{"formula": "Mo(C6H6)2 adsorbed on amorphous SiO2 with 4.1 OH per nm²", "case": "coverage 0.69 per nm², intact", "xc": "r2SCAN+rVV10", "remark": "one small patch, and a learned potential made the glass; the surface is metastable, as it has a lower form", "smallest interatomic distance between non-bonded adsorbate Mo and surface H atoms [Å]": 2.81, "largest Mo-C bond length change, adsorbed minus free molecule [Å]": 0.029}